First-principles data

Calculations on the gas-phase dissociative ionization e⁻ + Rh(NMe2)3 → Rh(NMe2)2 + NMe2⁺ (rearranged) + 2 e⁻ with PBE0-D3(BJ)//ωB97X-D3(BJ) (remark: not checked against measurements) yield a thermochemical threshold E_th(0 K) of 8.28 eV.
With CCSD(T)//ωB97X-D3(BJ), we obtain for the gas-phase ion-pair formation e⁻ + InMe2(NMe2) → InMe2⁻ + NMe2⁺ (rearranged) + e⁻ (remark: not checked against measurements) a thermochemical threshold E_th(0 K) of 7.22 eV.
Calculations on dissociative electron attachment to gas-phase GeCl3(NCO) producing GeCl3⁻ and NCO with CCSD(T)//ωB97X-D3(BJ) (remark: not checked against measurements) yield a thermochemical threshold E_th(0 K) of 0.17 eV.
Calculations on the gas-phase dissociative electron attachment e⁻ + SbCl2(OtBu) → SbCl(OtBu)⁻ + Cl with PBE0-D3(BJ)//ωB97X-D3(BJ) (remark: not checked against measurements) yield a thermochemical threshold E_th(0 K) of 2.03 eV.
With PBE0-D3(BJ)//ωB97X-D3(BJ), we obtain for the gas-phase ion-pair formation e⁻ + CrCp(NH2) → Cr(NH2)⁺ + Cp⁻ + e⁻ (remark: not checked against measurements) a thermochemical threshold E_th(0 K) of 8.62 eV.
With PBE0-D3(BJ)//ωB97X-D3(BJ), we obtain for the gas-phase dissociative ionization e⁻ + Hf(EtCp)(NMe2) → Hf(EtCp) + NMe2⁺ (rearranged) + 2 e⁻ (remark: not checked against measurements) a thermochemical threshold E_th(0 K) of 9.66 eV.
With B2GP-PLYP-D3(BJ)//ωB97X-D3(BJ), we obtain for the gas-phase dissociative electron attachment e⁻ + PMe2(OiPr) → PMe(OiPr)⁻ + CH3 (remark: not checked against measurements) a thermochemical threshold E_th(0 K) of 2.51 eV.
Calculations on the gas-phase ion-pair formation e⁻ + RhCp(CO)(thf) → RhCp(thf)⁻ (as loosely held pieces) + CO⁺ + e⁻ (thf: tetrahydrofuran) with ωB97M-V//ωB97X-D3(BJ) (remark: not checked against measurements; a ground state's spin is unsure) yield a thermochemical threshold E_th(0 K) of 16.12 eV.
With PBE0-D3(BJ)//ωB97X-D3(BJ), we obtain for the gas-phase dissociative electron attachment e⁻ + MgCp(NHtBu) → Mg(NHtBu)⁻ + Cp (remark: not checked against measurements) a thermochemical threshold E_th(0 K) of 2.42 eV.
Calculations on the gas-phase dissociative ionization e⁻ + Se(NMe2)2 → Se(NMe2) + NMe2⁺ (rearranged) + 2 e⁻ with CCSD(T)//ωB97X-D3(BJ) (remark: not checked against measurements) yield a thermochemical threshold E_th(0 K) of 7.64 eV.
With CCSD(T)//ωB97X-D3(BJ), we obtain for the gas-phase dissociative ionization e⁻ + InCpCl2 → InCpCl + Cl⁺ + 2 e⁻ (remark: not checked against measurements) a thermochemical threshold E_th(0 K) of 16.55 eV.
With PBE0-D3(BJ)//ωB97X-D3(BJ), we obtain for Nb(tBu)Cl4 + e⁻ → NbCl4⁻ + •C(CH3)3 (DEA, gas phase) (remark: not checked against measurements) a thermochemical threshold E_th(0 K) of -1.45 eV.
With PBE0-D3(BJ)//ωB97X-D3(BJ), we obtain for dissociative electron ionization of gas-phase WCl5(thf) in which the charge goes to the released oxolane, with neutral WCl5 and 2 outgoing electrons (thf: tetrahydrofuran) (remark: not checked against measurements) a thermochemical threshold E_th(0 K) of 10.08 eV.
Calculations on the gas-phase dissociative ionization e⁻ + SbCl3(PMe3) → SbCl2(PMe3)⁺ + Cl + 2 e⁻ with B2GP-PLYP-D3(BJ)//ωB97X-D3(BJ) (remark: not checked against measurements) yield a thermochemical threshold E_th(0 K) of 9.12 eV.
With PBE0-D3(BJ)//ωB97X-D3(BJ), we obtain for the gas-phase dissociative ionization e⁻ + Cu(MeCp)2 → Cu(MeCp)⁺ + MeCp + 2 e⁻ (remark: not checked against measurements) a thermochemical threshold E_th(0 K) of 9.32 eV.
With PBE0-D3(BJ)//ωB97X-D3(BJ), we obtain for the gas-phase ion-pair formation e⁻ + HfCl3(NMe2) → HfCl3⁻ + NMe2⁺ (rearranged) + e⁻ (remark: not checked against measurements) a thermochemical threshold E_th(0 K) of 8.79 eV.